Calculated properties

| Formula | Case | Functional | Remark | Lattice thermal conductivity at 300 K with a boundary scattering length of 20 nm [W m⁻¹ K⁻¹] | Lattice thermal conductivity at 300 K with a boundary scattering length of 100 nm [W m⁻¹ K⁻¹] | Lattice thermal conductivity at 300 K with a boundary scattering length of 1000 nm [W m⁻¹ K⁻¹] |
|---|---|---|---|---|---|---|
| 4H-SiC | K dopant on a Si site, 4H polytype, quasi-cubic Si site, q = +1, spin moment 2 μ$_{B}$, defect density 1e20 cm⁻³, without phonon-carrier scattering, isotropic average | HSE06 (partly with r2SCAN force constants) + T-matrix and Boltzmann transport | the same calculation in r2SCAN missed its lab check on dopants that give free carriers; the defect's scattering is probably a little low; leaves out scattering by the defect's spin or reorientation; from a small supercell, whose images affect the defect strongly | 24.4 | 50.0 | 82.3 |